Calculated properties

Co2Ge3Ni2Si [Pm], uniaxially strained by -3% along [010], zero transverse strain
functional: MACE-MPA-0 (machine-learned potential)
energy relative to the unstrained cell: 6.343 meV/atom
uniaxial stress, positive in tension: -5.368 GPa

Mo2SSe2Te [P3m1], under +2.25% shear between [11-20] and [0001]
functional: PBE+D3(BJ)
energy relative to the unstrained cell: 0.713 meV/atom
shear stress: 0.502 GPa

BaO6SrTi2 [Cm], +1.6% (010) biaxial strain
functional: GGA-PBEsol
energy relative to the unstrained cell: 5.200 meV/atom
mean in-plane stress, positive in tension: 4.223 GPa

Al4SSe3 [P3m1], biaxially strained by -1.5% in the (0001) plane, cell otherwise fixed
functional: PBE+D3(BJ)
energy relative to the unstrained cell: 4.713 meV/atom
mean in-plane stress, positive in tension: -1.981 GPa

BaO6PbTi2 [Pmm2], uniaxially strained by +2% along [001], zero transverse strain
functional: GGA-PBEsol
energy relative to the unstrained cell: 1.041 meV/atom
uniaxial stress, positive in tension: 1.398 GPa

H3KNb [Pm-3m], -2% (111) biaxial strain
functional: GGA-PBE
energy relative to the unstrained cell: 4.653 meV/atom
mean in-plane stress, positive in tension: -2.872 GPa

LaO3Y [C2/m], -1% (001) biaxial strain
functional: SevenNet-0 (machine-learned potential)
energy relative to the unstrained cell: 2.281 meV/atom
mean in-plane stress, positive in tension: -2.398 GPa

C6Ta5Ti [C2/m], -2.4% (001) biaxial strain
functional: SevenNet-0 (machine-learned potential)
energy relative to the unstrained cell: 18.04 meV/atom
mean in-plane stress, positive in tension: -11.19 GPa

Na2NbO6Ta [R3], biaxially strained by +3% in the (0001) plane, cell otherwise fixed
functional: SevenNet-0+D3(BJ) (machine-learned potential)
energy relative to the unstrained cell: 18.08 meV/atom
mean in-plane stress, positive in tension: 7.321 GPa

Cl6Cs2LiSc [R-3m], +1.2% (10-10) biaxial strain
functional: PET-MAD-S 1.6 (machine-learned potential)
energy relative to the unstrained cell: 1.012 meV/atom
mean in-plane stress, positive in tension: 0.480 GPa

HgZnTe2 [R3m], +1% biaxial strain in the (0001) plane
functional: PET-OMAD-S (machine-learned potential)
energy relative to the unstrained cell: 1.464 meV/atom
mean in-plane stress, positive in tension: 0.735 GPa

GeO4Sn [Pmn2_1], uniaxially strained by +2% along [100]
functional: rigid-ion Morse (force field)
energy relative to the unstrained cell: 4.567 meV/atom
uniaxial stress, positive in tension: 6.790 GPa